DFT results

With PBEsol, we obtain for the band of the rock of CH3 bonded to Si (mixed with the antisymmetric Si-C stretch of CH3 bonded to Si; the 2nd highest in wavenumber of 3 such; 2 modes per cell) at the reacting site after the step O-H* + SiMe3(NMe2) → O-SiMe3* + HNMe2 on α-quartz SiO2(10-10) with a vicinal silanol density of 7.6 nm⁻² (1.3 nm² cell) (remark: such values missed their lab check in r2SCAN+rVV10; the product may have lower forms) a harmonic wavenumber (intensity-weighted mean) of 746 cm-1.
Calculations on the band of the N-H stretch of hydrogen-bonded NH bonded to Mo and Si (one mode per cell) at the reacting site after the step N-H* + Mo(NtBu)2(NMe2)2 → N-Mo(NtBu)2(NMe2)* + HNMe2 on β-Si3N4(0001) with 6.0 NH2/nm² and 6.0 NH/nm² (1.5 nm² cell) with r2SCAN+rVV10 (remark: such values missed their lab check in r2SCAN+rVV10; the product may have lower forms) yield a harmonic wavenumber of 3341 cm-1 and a harmonic wavenumber with D in place of H of 2439 cm-1.
With r2SCAN+rVV10, we obtain for the band of the wag of GeH2 bonded to Ge and Si (mixed with the twist of GeH2 bonded to Ge and Si; bend of SiH bonded to three Si; one mode per cell) at the reacting site after the step Ge2H6(g) → Ge2H5* + H* (at the two atoms of one dimer (bare Si and bare Si)) on otherwise H-covered Si(001)-2×1 (2.4 nm² cell) (remark: the product may have lower forms) a harmonic wavenumber of 616 cm-1 and a harmonic wavenumber with D in place of H of 447 cm-1.
Calculations on the band of the scissor of SiH2 bonded to two O (mixed with the Si-O stretch of O bonded to Ga and Si; one mode per cell) at the reacting site after the step O-SiH3* + H2O → O-SiH2(OH)* + H2 (earlier: SiH3(NiPr2) binds at O-H and loses NiPr2 as HNiPr2) on amorphous InGaZnO4 with 6.9 OH per nm² (1.2 nm² cell) with rev-vdW-DF2 (remark: such values missed their lab check in r2SCAN+rVV10; one small patch, and a learned potential made the glass; the product may have lower forms) yield a harmonic wavenumber of 979 cm-1.
Calculations on Be on Ga's site next to Mn on Ga's site in wurtzite GaN (space group P63mc) (charge +1, Cs symmetry, local vibrational mode: the 2nd highest of 3 found about its light atoms, in a phonon gap) with HSE06 at r2SCAN's lattice (remark: its lab check passed, but had no case like this) yield a harmonic wavenumber of 464 cm-1.
With r2SCAN+rVV10, we obtain for the band of the umbrella of CH3 bonded to N (mixed with the antisymmetric deformation of CH3 bonded to N; one mode per cell) at the reacting site after the step SiMe3(NMe2) → SiMe3* + NMe2* on Ru(0001), with a quarter layer of O in hcp hollows (2×2) (1.0 nm² cell) (remark: such values missed their lab check in r2SCAN+rVV10; the product may have lower forms) a harmonic wavenumber of 1418 cm-1 and a harmonic wavenumber with D in place of H of 1024 cm-1.